Relaxed structures from a DFT study of the reaction O-H* + SnEt4 → O-SnEt3* + C2H6 (first ligand exchange) on hydroxylated rutile SnO2(110), with 4.7 terminal OH and 4.7 bridging OH per nm²

They can include metastable forms and reference structures, such as a clean host or a free molecule. Learned potentials proposed many of the starting structures, and made any amorphous part.

A slab (C6H38O108Sn49), relaxed in r2SCAN+rVV10 with the first 90 atoms held:
201
Lattice="11.7086 0 0 4.0184 10.9974 0 0 0 35" pbc="T T F"
H 0.828 0.143 6.003
H 3.453 1.976 6.006
H 6.062 3.806 6
H 8.692 5.643 6.003
H 11.317 7.475 6.007
H 13.927 9.304 6.001
O 2.922 1.295 6.444
O 5.537 3.125 6.444
O 8.164 4.962 6.444
O 10.786 6.794 6.445
O 13.402 8.622 6.445
O 4.319 10.459 6.444
H 6.565 1.755 6.693
H 9.187 3.588 6.692
H 11.807 5.422 6.694
H 2.718 7.256 6.695
H 5.341 9.089 6.694
H 7.963 10.921 6.693
O 7.095 1.01 7.107
O 9.716 2.843 7.107
O 12.337 4.676 7.109
O 3.249 6.51 7.108
O 5.871 8.343 7.108
O 8.492 10.176 7.108
O 9.669 0.12 8.24
O 12.29 1.953 8.241
O 3.202 3.786 8.242
O 5.824 5.618 8.24
O 8.445 7.452 8.241
O 11.066 9.284 8.242
Sn 2.659 1.777 8.392
Sn 5.279 3.61 8.392
Sn 7.901 5.443 8.391
Sn 10.522 7.275 8.392
Sn 13.143 9.109 8.392
Sn 4.056 10.942 8.392
Sn 8.5 1.793 8.464
Sn 11.122 3.626 8.466
Sn 2.034 5.459 8.466
Sn 4.655 7.292 8.465
Sn 7.277 9.125 8.466
Sn 9.898 10.958 8.466
O 4.719 1.633 8.638
O 7.339 3.466 8.635
O 9.961 5.299 8.638
O 12.582 7.132 8.638
O 3.494 8.965 8.635
O 6.116 10.798 8.637
O 7.262 0.776 9.745
O 9.883 2.609 9.745
O 12.504 4.442 9.746
O 3.417 6.274 9.746
O 6.038 8.107 9.745
O 8.659 9.94 9.746
O 11.658 0.071 10.449
O 2.571 1.904 10.45
O 5.192 3.738 10.449
O 7.813 5.57 10.449
O 10.434 7.403 10.45
O 13.056 9.236 10.45
Sn 1.314 0.911 11.747
O 5.114 1.058 11.712
Sn 3.936 2.744 11.747
O 7.735 2.891 11.712
Sn 6.556 4.577 11.747
O 10.356 4.724 11.713
Sn 9.178 6.41 11.747
O 12.977 6.557 11.713
Sn 11.799 8.243 11.747
O 3.89 8.39 11.713
Sn 14.42 10.076 11.748
O 6.511 10.223 11.714
Sn 7.173 0.904 11.802
Sn 9.794 2.737 11.802
Sn 12.415 4.57 11.802
Sn 3.328 6.403 11.802
Sn 5.949 8.236 11.802
Sn 8.57 10.069 11.802
O 9.226 0.759 11.857
O 11.847 2.592 11.857
O 2.76 4.425 11.858
O 5.381 6.258 11.858
O 8.002 8.091 11.858
O 10.623 9.924 11.857
O 2.657 1.782 13.054
O 5.278 3.615 13.054
O 7.899 5.448 13.054
O 10.52 7.28 13.054
O 13.141 9.114 13.054
O 4.054 10.947 13.054
O 7.13 0.975 13.846
O 9.739 2.814 13.847
O 12.36 4.648 13.847
O 3.274 6.482 13.846
O 5.897 8.3 13.845
O 8.524 10.136 13.843
O 12.26 2.001 15.03
O 3.175 3.835 15.027
O 8.418 7.496 15.043
O 11.04 9.33 15.041
Sn 5.847 0.014 15.142
Sn 11.701 0.025 15.11
O 9.646 0.167 15.056
Sn 2.607 1.854 15.1
Sn 5.221 3.68 15.112
Sn 7.847 5.517 15.097
O 5.792 5.659 15.055
Sn 10.472 7.352 15.099
Sn 7.241 9.176 15.141
Sn 13.093 9.186 15.1
O 4.67 1.693 15.176
Sn 8.467 1.847 15.155
O 7.283 3.53 15.2
Sn 11.088 3.68 15.155
O 9.907 5.367 15.197
Sn 13.707 5.511 15.152
O 12.53 7.2 15.196
Sn 4.618 7.344 15.152
O 3.444 9.034 15.2
O 6.067 10.859 15.174
O 9.828 2.69 16.449
O 3.36 6.355 16.449
O 5.994 8.176 16.445
O 8.614 10.006 16.439
O 7.211 0.84 16.45
O 12.45 4.525 16.454
O 2.524 1.979 17.131
O 11.643 0.16 17.171
O 5.115 3.781 17.177
O 7.753 5.651 17.153
O 10.379 7.492 17.159
O 12.995 9.32 17.16
O 5.077 1.101 18.285
O 7.68 2.952 18.255
O 10.304 4.794 18.264
O 12.925 6.628 18.287
O 3.839 8.456 18.256
O 6.47 10.267 18.264
Sn 6.508 4.617 18.421
Sn 9.144 6.456 18.425
Sn 11.766 8.296 18.443
Sn 14.4 10.14 18.42
Sn 1.319 0.99 18.486
Sn 7.127 0.973 18.503
Sn 3.864 2.767 18.496
Sn 9.741 2.816 18.505
Sn 12.37 4.64 18.515
Sn 3.277 6.48 18.503
Sn 5.901 8.305 18.494
Sn 8.512 10.138 18.48
O 9.202 0.804 18.647
O 5.355 6.3 18.649
O 11.801 2.647 18.661
O 2.732 4.492 18.67
O 7.987 8.139 18.697
O 10.577 9.957 18.719
O 2.702 1.714 19.769
O 5.315 3.586 19.813
O 7.923 5.405 19.782
O 10.55 7.236 19.8
O 13.175 9.093 19.794
O 4.077 10.908 19.805
H 5.853 2.855 20.225
H 8.454 4.654 20.189
H 11.082 6.48 20.2
H 13.707 8.353 20.206
H 4.601 10.159 20.204
H 3.575 0.462 20.347
O 6.94 1.473 20.462
O 9.455 3.287 20.458
O 12.083 5.126 20.465
O 3.067 6.987 20.463
O 5.593 8.721 20.456
O 8.151 10.622 20.49
H 4.944 8.081 20.791
H 6.475 0.779 20.945
H 8.886 2.612 20.858
H 11.548 4.439 20.889
H 2.573 6.298 20.929
H 8.602 7.491 21.388
H 6.293 6.725 21.899
H 4.792 1.787 22.165
H 1.616 0.527 22.375
C 8.173 7.706 22.366
Sn 7.685 9.799 22.356
H 4.994 9.905 22.612
C 7.035 6.746 22.695
H 7.417 5.728 22.803
C 5.768 10.597 22.939
H 10.166 10.702 22.918
H 8.987 7.623 23.092
C 4.928 1.491 23.208
C 9.202 10.988 23.352
H 5.755 2.085 23.605
H 6.524 7.004 23.626
H 4.024 1.797 23.737
H 9.249 10.698 24.405
C 5.697 10.84 24.445
H 0.727 0.303 24.722
H 2.472 0.505 24.795
H 5.78 9.908 25.009
